DFT results

Task: estimate the DFT-PBEsol result for a Co$_{Pt}$ center (site 2 of 4) in TiPt$_4$Ni$_3$Si$_8$ (Pm) (1 in 8).
Answer: density of states within about 0.4 eV of the Fermi level 0.416 states/eV per atom

Task: estimate the BLYP result for a neutral Vac$_{Pd}$ center (next to 8 Pd, 2 W and 2 Zn) in WPd$_6$Zn (P4/mmm) (32-atom cell).
Answer: density of states within about 0.4 eV of the Fermi level 0.523 states/eV per atom

Q: What does DFT-r2SCAN give for a Ti$_{La}$ center in La$_2$FeZnO$_6$ (R$\bar{3}$) (1 in 8) (remark: doubtful: the cells may differ in a second way, such as a distortion that only some of them made, so their differences needn't come from the stated change)?
A: The density of states within about 0.4 eV of the Fermi level is 0.097 states/eV per atom and the spin polarisation near the Fermi level is 67.19 %.

Task: estimate the DFT-r2SCAN result for a Mg$_{Zn}$ center in La$_2$Rh$_3$ZnP$_4$ (P$\bar{4}$m2) (1 in 4).
Answer: density of states within about 0.4 eV of the Fermi level 0.357 states/eV per atom

Task: estimate the vdW-DF3-opt2 result for a neutral Nb vacancy (site 2 of 2) in Hf2TaNb3C6 (P-3m1) (48-atom cell).
Answer: density of states within about 0.4 eV of the Fermi level 0.291 states/eV per atom

Task: estimate the rev-vdW-DF2 result for Au substituting for Ni (next to 4 Fe and 8 Ni) in FeCo2Ni2 (I4mm) (25% Au).
Answer: density of states within about 0.4 eV of the Fermi level 1.053 states/eV per atom, spin polarisation near the Fermi level -54.50 %, net spin moment of the cell 13.28 μB and largest spin moment on one atom 2.625 μB

Task: estimate the PBEsol+D3(BJ) result for YbCu$_4$Al$_8$ (Immm).
Answer: density of states within about 0.4 eV of the Fermi level 0.237 states/eV per atom

Q: What does DFT (LDA) give for La$_2$Ni$_3$Pd$_2$Au$_2$ (Fmm2)?
A: The density of states within about 0.4 eV of the Fermi level is 0.652 states/eV per atom.

Q: What does DFT-r2SCAN give for a neutral P vacancy in La2Ni2SbP (P-6m2) (24-atom cell)?
A: The density of states within about 0.4 eV of the Fermi level is 0.583 states/eV per atom.

Q: What does r2SCAN+SOC give for Mg$_2$Hf$_2$Zr (I4/mmm)?
A: The density of states within about 0.4 eV of the Fermi level is 0.707 states/eV per atom.

Task: estimate the DFT-PBEsol result for a neutral H$_{i}$ center in VMn$_2$Al$_5$ (I4/mmm) (32-atom cell).
Answer: density of states within about 0.4 eV of the Fermi level 0.523 states/eV per atom, spin polarisation near the Fermi level -30.51 %, net spin moment of the cell 15.49 μB and largest spin moment on one atom 2.105 μB

Q: What does rev-vdW-DF2 give for Sc2Ir6B (Fm-3m) (remark: doubtful)?
A: The density of states within about 0.4 eV of the Fermi level is 0.451 states/eV per atom.

Task: estimate the DFT-PBEsol result for Ta$_5$CrC$_6$ (P$\bar{1}$).
Answer: density of states within about 0.4 eV of the Fermi level 0.356 states/eV per atom, spin polarisation near the Fermi level 11.45 % and largest spin moment on one atom 1.587 μB

Q: What does PBEsol+U give for O substituting for B in NiB (Cmcm) (1 in 12)?
A: The density of states within about 0.4 eV of the Fermi level is 0.299 states/eV per atom.

Q: What does MS1 give for La$_2$FeRhSi$_4$ (Pm)?
A: The density of states within about 0.4 eV of the Fermi level is 0.366 states/eV per atom.

Q: What does DFT (LDA) give for UWB4 (Cmmm)?
A: The density of states within about 0.4 eV of the Fermi level is 0.798 states/eV per atom.

Task: estimate the DFT-PBEsol result for an As$_{V}$ center in B2 VRu (1 in 16).
Answer: density of states within about 0.4 eV of the Fermi level 1.381 states/eV per atom, spin polarisation near the Fermi level 6.45 %, net spin moment of the cell 2.371 μB and largest spin moment on one atom 0.691 μB

Task: estimate the HSE12s result for a C$_{N}$ center (site 1 of 7) in Hf$_3$Ti$_4$N$_7$ (I4mm) (7.14% C).
Answer: density of states within about 0.4 eV of the Fermi level 0.296 states/eV per atom

Task: estimate the HLE17 result for BaPdP (P-6m2) (remark: doubtful).
Answer: density of states within about 0.4 eV of the Fermi level 0.613 states/eV per atom

Q: What does r2SCAN+rVV10 give for a Zr$_{La}$ center in LaCoIn$_5$ (P4/mmm) (1 in 4)?
A: The density of states within about 0.4 eV of the Fermi level is 0.423 states/eV per atom.

Q: What does HISS give for La$_2$Au$_3$Al$_4$Ge (C222)?
A: The density of states within about 0.4 eV of the Fermi level is 0.296 states/eV per atom.

Task: estimate the DFT (LDA) result for Zr$_6$CN$_3$ (C2).
Answer: density of states within about 0.4 eV of the Fermi level 0.410 states/eV per atom

Q: What does DFT-PBEsol give for Li substituting for Pd (next to 8 Pd and 4 Pt) in Pt2Pd3 (I4/mmm) (1 in 15)?
A: The density of states within about 0.4 eV of the Fermi level is 1.476 states/eV per atom.

Task: estimate the DFT-PBEsol result for a Sr$_{Ag}$ center in L1₂-ordered Pt$_3$Ag (1 in 8).
Answer: density of states within about 0.4 eV of the Fermi level 0.897 states/eV per atom